Simulation summary

Crystal  Space group  Theory  Volume-normalised absorption cross-section of a small spherical particle in water over 400–700 nm [μm²/μm³]  Volume-normalised absorption cross-section of a small spherical particle in water over 700–1350 nm [μm²/μm³]
Cu6Zn5In  Cmmm, #65  r2SCAN  20  0.92
EuAu5  P6/mmm, #191  r2SCAN  27  5.7
CaIrGe2  Cmcm  r2SCAN  24  7.4
TiW2Ir9  P4/mmm  r2SCAN  6.0  2.7
Ca2LaS3  Immm, #71  r2SCAN  6.7  29
SrNi4Ga6  P-6m2  r2SCAN  20  3.9
CuPd2S4  Fd-3m, #227  r2SCAN  19  4.7
Mn2NiAuN  P4/mmm, #123  r2SCAN  16  6.3
Mg6AuAl2  P-62m  r2SCAN  7.4  2.0
SrLa2Ni  R3m, #160  r2SCAN  26  6.6
Sr2Y2Si2O  I4/mmm, #139  r2SCAN  17  5.1
La4Ag3O4S4  I-42m  r2SCAN  1.7  2.9
Hf2VAl  P4/mmm, #123  r2SCAN  9.4  4.3
YPdAsO  P4/nmm, #129  r2SCAN  8.5  19
Ag3In2Sn  Cmcm, #63  r2SCAN  11  2.7
Ca4AgGa  C2/c, #15  r2SCAN  51  5.9
ScZrRuZn  F-43m  r2SCAN  14  5.9
SrAg5In  I-4m2  r2SCAN  28  2.9
Ca2MgCu4Si3  P-4m2, #115  r2SCAN  23  6.7
Ag5Te2Se2  C2/m, #12  r2SCAN+rVV10  13  8.5
Ba2CuAgAu6  C2/m, #12  r2SCAN  24  6.8
Sr2Au4ZnGa3  P-4m2, #115  r2SCAN  21  4.8
La2Pt3AgGa4  P-4m2, #115  r2SCAN  25  5.2
V3Se4  C2/m, #12  r2SCAN  10  4.2